Calculated properties

We ran MACE-MPA-0 (machine-learned potential) on Au2PtSnO4 (P-3m1) and found that its lowest zone-center optical phonon frequency (negative if imaginary) is 31.07 cm^-1.